Q: What does HSE06 give for RaVS3 (Cmc21)?
A: The calculated band gap E_g is 1.95 eV.

Task: estimate the GW (G₀W₀@r2SCAN) result for wurtz-stannite AgCd2GaS4.
Answer: calculated band gap E_g 2.41 eV
Measurements on it find an optical gap of 2.15 eV (orthorhombic, 300 K).

Task: estimate the HSE06 result for CuCdF5 (P-1).
Answer: calculated band gap E_g 3.06 eV

Task: estimate the HSE06 result for C13H12O5 (P21).
Answer: calculated band gap E_g 4.63 eV

Q: What does r2SCAN+rVV10 give for Cs2UO2Se2 (C2/m)?
A: The calculated band gap E_g is 1.42 eV.

Task: estimate the r²SCAN result for KHoCr2O8 (P-3m1) (remark: 4f levels left out).
Answer: calculated band gap E_g 2.90 eV

Task: estimate the HSE06 result for NaVN2 (I-42d).
Answer: calculated band gap E_g 2.43 eV

Q: What does r²SCAN give for Ca3Rh3Zn8 (Immm)?
A: The calculated band gap E_g is 0.00 eV.

Q: What does r²SCAN give for Cu5Al2Si (Pbam)?
A: The calculated band gap E_g is 0.00 eV.

Q: What does HSE06 give for Ca2PdSnO6 (P2_1/c)?
A: The calculated band gap E_g is 2.50 eV.

Q: What does r²SCAN give for NbWMo6 (P4/mmm)?
A: The calculated band gap E_g is 0.00 eV.

Q: What does HSE06 give for Na2GeBr4 (Pbam)?
A: The calculated band gap E_g is 3.44 eV.

Task: estimate the HSE06 result for CuRh5Se8 (F-43m).
Answer: calculated band gap E_g 0.00 eV

Task: estimate the HSE06 result for BaSrZn2Sn2 (P-3m1).
Answer: calculated band gap E_g 0.00 eV

Task: estimate the GW (G₀W₀@r2SCAN) result for InAl3P4 (P-43m).
Answer: calculated band gap E_g 2.68 eV

Task: estimate the HSE06 result for Ra3TiO5 (I4/mcm).
Answer: calculated band gap E_g 4.16 eV

Task: estimate the HSE06 result for Ca4Nb2O9 (P-1).
Answer: calculated band gap E_g 4.07 eV

Task: estimate the r2SCAN+U result for CsLi2UCl6 (C2/c).
Answer: calculated band gap E_g 2.58 eV

Task: estimate the HSE06 result for KLi6TaO6 (R-3m).
Answer: calculated band gap E_g 6.19 eV

Q: What does r2SCAN+U+rVV10 give for NiSnCl6 (P-31c)?
A: The calculated band gap E_g is 3.34 eV.

Q: What does HSE06 give for C12H32Cl2MgN4O6 (P-1)?
A: The calculated band gap E_g is 5.90 eV.

Q: What does r2SCAN+rVV10 give for C14H28MnN2O12S2 (P-1)?
A: The calculated band gap E_g is 3.17 eV.

Task: estimate the HSE06 result for C5H5NOS (Pna2_1).
Answer: calculated band gap E_g 3.96 eV

Q: What does HSE06 give for Mg4CdSe5 (P3m1)?
A: The calculated band gap E_g is 2.62 eV.